First-principles data

DFT-r2SCAN run on Sc3SbTe2 in No. 71 finished: shear modulus = 37 GPa, Young's modulus = 93 GPa
DFT-r2SCAN run on Os3AlSi2 in No. 123 finished: shear modulus = 126 GPa, Young's modulus = 330 GPa
DFT-r2SCAN run on CsCl-type GdAu finished: shear modulus = 32 GPa, Young's modulus = 85 GPa
DFT-r2SCAN run on Pd2CdAl in P4/mmm finished: shear modulus = 45 GPa, Young's modulus = 122 GPa